{"compound": "gaseous GeH2(PMe3)", "system": "name: dihydrido(trimethylphosphine)germanium", "method": "ωB97M-V//ωB97X-D3(BJ)", "change in the cation's energy on relaxing from the neutral's geometry [eV]": -0.76}